{"compound": "monoclinic HfO2", "system": "Si replacing Hf next to Si replacing Hf, in its lowest form at each charge", "method": "DD-r2SCAN", "remark": "not checked against measurements", "lowest principal value of the defect elastic dipole, q = -2, Fermi energy at the valence-band maximum (expansion positive) [eV]": -11.5, "intermediate principal double-force moment of the defect (elastic dipole, positive = expansive), charge -2, Fermi level at the top of the valence band [eV]": 13.5, "elastic dipole tensor, max. principal value (q = -2, EF at VBM, > 0 for expansion) [eV]": 14.5}
{"compound": "beta-Si3N4", "space_group": "P63/m", "system": "C on N's site next to Si on N's site, in its lowest form at each charge", "method": "DFT-HSE06", "remark": "not checked against measurements", "P_min (q = 0), lowest principal value of the elastic dipole tensor Pij (P > 0 for expansion) [eV]": 8.3, "middle principal value of the elastic dipole tensor Pij at q = 0 (positive = expands the crystal) [eV]": 38.9, "P1 in the 0 charge state (elastic dipole principal values ordered P1 ≥ P2 ≥ P3, positive for dilatation of the crystal) [eV]": 38.9}